Computed values

SrPtIn2 (Cmcm), (001) surface, 15.7 Å film; PBEsol; surface energy: 1.01 J/m2
ZrTiO4 (P2/c), (001) surface, 10.2 Å film; WC (remark: doubtful: it includes the strain energy of another functional's geometry); surface energy: 1.08 J/m2
KFe2As2 (I4/mmm), (101) surface, 7.1 Å film; PBEsol; surface energy: 1.04 J/m2
Mo2Nb2W (C2/m), (100) slab, 19.5 Å film; PET-MAD-S 1.6 (machine-learned potential); surface energy: 2.69 J/m2
hexagonal close-packed germanium, (0001) slab, 10.0 Å film; PW91 (remark: doubtful: it includes the strain energy of another functional's geometry); surface energy: 0.39 J/m2 [lab value: Ge (Fd-3m): surface energy 1.06 J/m² ({111} implied)]
CdO (Fm-3m), (001) surface, 7.1 Å film; PBEsol; surface energy: 0.69 J/m2 [lab value: CdO (Fm-3m): mean surface energy 0.5 J/m² (rough surface enthalpy from heat of dissolution of powder, heat of solution calorimetry)]
Fe3Co2 (Fmmm), (010) surface, 7.9 Å film; r2SCAN (remark: doubtful: it includes the strain energy of another functional's geometry); surface energy: 2.48 J/m2
rhombohedral antimony (R-3m), (0001) slab, 14.7 Å film; PBE; surface energy: 0.16 J/m2
Mn2NiSi (I-4m2), (100) slab, 5.4 Å film; PW91 (remark: doubtful: it includes the strain energy of another functional's geometry); surface energy: 2.31 J/m2
zinc silicon nitride (ZnSiN2) (R3m), (11-20) slab, 6.1 Å film; PBEsol; surface energy: 1.27 J/m2
CrB-type scandium monosilicide (Cmcm), (001) slab, 10.9 Å film; PBEsol; surface energy: 1.60 J/m2
low cristobalite (silica), (100) slab, 7.5 Å film; PBEsol; surface energy: 0.48 J/m2 [lab value: SiO2 (amorphous): mean surface energy 0.27 J/m² (surface enthalpy)]